Computed values

Crystal & Space group & System & Method & Result \\
\hline
SrPbCu$_{2}$O$_{2}$Se$_{2}$ & P3m1 & on the lattice of SrPbCu2O2S2 & rVV10 & density of states N(E) averaged over approximately E$_{F}$ ± 0.2 eV 0.781 states/eV per atom \\
Fe$_{3}$Al$_{2}$Pb & P$\bar{6}$m2 & - & DFT-LDA & magnetic moment per atom 0.9 Bohr magnetons per atom \\
BaSrPdSi & R3m & - & r2SCAN meta-GGA & crystallographic density D$_{x}$ 4.175 g/cm3; average nearest-neighbour interatomic distance 2.898 Å; unit-cell edge length a 4.382 Å; cell parameter along the c axis 25.79 Å; ⟨d$_{NN}$⟩ (Si site, 3-fold coordination) 2.530 Å \\
Sc$_{6}$Ag$_{4}$AlIn & I4/mmm & on the lattice of Sc6Cu4AlIn & PET-OMat-S (machine-learned potential) & lowest zone-center optical phonon frequency (negative if imaginary) 62.87 cm-1 \\
Ti$_{2}$CdC & P6$_{3}$/mmc & - & rev-vdW-DF2 & average volume per atom 15 A^3/atom \\
ZrIn2Ga & I4/mmm & - & HSE06 hybrid DFT & ΔH$_{f}$ -0.4 eV atom⁻¹ \\
Rh$_{2}$InSn$_{3}$ & Fmm2 & - & rev-vdW-DF2 & density of states N(E) averaged over approximately E$_{F}$ ± 0.2 eV 0.459 states/eV per atom \\
Nb4Si3GeS4 & I-42m & - & r2SCAN+rVV10 & density of states N(E) averaged over approximately E$_{F}$ ± 0.4 eV 0.427 states/eV per atom \\